Computed values

the reaction Hf(MeCp)* → Hf* + (MeCp)* on Si-terminated HfSi(210) (axes b < c < a) by rev-vdW-DF2 (remark: this method missed its lab check; a much lower path may exist) → activation energy from the adsorbed reactant 2.00 eV